rev-vdW-DF2 gives HCHO adsorbed on Mo(110) precovered with 1.7 PhEt per nm² (1.75 nm² cell, PhEt: ethylbenzene) (remark: the search may have missed a lower arrangement of the layer) a Bader net charge Q_ads of -1.04 e, a ΔΦ (after minus before adsorption) of -0.02 eV and a highest unscaled harmonic adsorbate frequency ω_max of 2911 cm⁻¹.